According to ωB97M-V/SMD//B3LYP-D4, the third transition state in the aqueous cleavage of the Si-N bond of Si(OH)3-NHSiH3 (a cluster model of silicon nitride) by HF2⁻ (2 further explicit waters, etchant at 1 mol/L, associative path; at this point: Si-N breaks) has a Wiberg bond index (WBI) for the Si-N bond to the departing group of 0.20, an IAO charge on the central Si atom of 1.93 e and a leaving N atom charge (IAO) of -0.99 e.

At the ωB97M-V/SMD//B3LYP-D4 level, the intermediate in the aqueous cleavage of the Si-N bond of Si(OSiH3)3-NHSiH3 (a cluster model of silicon oxynitride) by H3PO4 with H3O⁺ (3 further explicit waters, etchant at 1 mol/L, its parts already together, associative path; at this point: adduct) shows a Wiberg bond index (WBI) for the Si-N bond to the departing group of 0.41, an IAO charge on the central Si atom of 1.85 e and a leaving N atom charge (IAO) of -0.93 e.